First-principles data

* CuGe2P3 [Cc]: PET-OMAD-S (machine-learned potential) V/N 18.9 Å³/atom
* W<sub>3</sub>NbS<sub>8</sub> [Pm]: r2SCAN meta-GGA electronic density of states near the Fermi level (within about 0.4 eV) 0.253 states/eV per atom
* Hg2Zn4SeTe5 [P3m1], neutral Zn-on-Hg antisite (next to 3 Se and 1 Te), 48-atom cell: mTASK computed maximum bandgap in the neighbourhood of the Fermi energy 0.658 eV, computed electronic gap between occupied and empty levels 0.658 eV
* Y<sub>5</sub>SiSe<sub>4</sub> [I4/m], neutral Se<sub>i</sub> center, 30-atom cell, chemical potentials of the pure elements: MS-B86bl (remark: doubtful: it includes the strain energy of another functional's geometry) ΔE<sub>f</sub> 1.97 eV
* CdMgHgZnS4 [C2]: MS0 (remark: doubtful: it includes the strain energy of another functional's geometry) mixing energy relative to CdHg<sub>2</sub>ZnS<sub>4</sub> and CdMg<sub>2</sub>ZnS<sub>4</sub> in the C2 structure 2.855 meV/atom
* ScYCSe(11-20) surface [P6<sub>3</sub>mc], 9.0-Å-thick slab: DFT (PBEsol) E<sub>vac</sub> − E<sub>CBM</sub> 3.67 eV
* Al<sub>7</sub>BSb<sub>8</sub> [Imm2]: TASK direction-averaged hole mass m<sub>h</sub> (harmonic mean) 0.333 m_e
* SnWS<sub>4</sub> [Cm], two-dimensional (2D) nanosheet, 4 monolayers: HSE06 hybrid DFT computed band gap 0.00 eV
* ZrICl [Cm]: r²SCAN+D3(BJ)-ATM V/N 28.9 Å³/atom
* La<sub>4</sub>MgCaSe<sub>2</sub>S<sub>4</sub> [Pm]: r2SCAN meta-GGA mean nearest-neighbour (NN) distance of sulfur for a coordination number of 6 2.911 Å, mean nearest-neighbour (NN) distance of selenium for a coordination number of 6 2.954 Å
* TaTiAlO<sub>6</sub>(100) surface [P4<sub>2</sub>nm], 9.2-Å-thick slab: SevenNet-0 (machine-learned potential) specific surface energy 0.89 J m⁻²
* FeTaB(10-10) surface [P-62m], 10.2-Å-thick slab: HSE06 hybrid DFT (remark: doubtful) E<sub>vac</sub> − E<sub>F</sub> 3.85 eV